one-shot HSE06 on r2SCAN+rVV10 orbitals and geometries predicts that a self-standing TiO2(100) film of 6 cationic layers derived from the bulk brookite structure (nitrogen incorporated at both surfaces, 1 × (2 N replacing 3 O) per side in each 28 Å² surface cell, axes of the 9.2 × 5.4 × 5.1 Å cell) (remark: not checked against measurements; these methods wrongly put other TiO2 phases below rutile) has an energy relative to the bulk rutile (P42/mnm) phase and free NH3 and H2O at 0 K of 981.3 meV per cation and an energy of the crystal that it was cut from relative to the bulk rutile (P42/mnm) phase of -42.7 meV per cation.